r2SCAN+rVV10 run on In2Sn2Se5 (No. 12) finished: C44 = 1.2 GPa, C55 = 11.1 GPa, C66 = 12.7 GPa, C15 = -11.5 GPa, C25 = -9.0 GPa, C35 = -16.8 GPa
r²SCAN run on BaMgGe2 (No. 62) finished: C44 = 35.4 GPa, C55 = 31.5 GPa, C66 = 48.0 GPa
r2SCAN+rVV10 run on La3P2S (P-3m1) finished: C11 = 141 GPa, C12 = 43.5 GPa, C13 = 58.1 GPa, C33 = 121 GPa, C44 = 63.5 GPa, C14 = 21.4 GPa
r²SCAN run on Fe5C2 (No. 15) (remark: elastically unstable) finished: C44 = 133 GPa, C55 = 116 GPa, C66 = -6.6 GPa, C15 = 12.2 GPa, C25 = 13.0 GPa, C35 = 4.2 GPa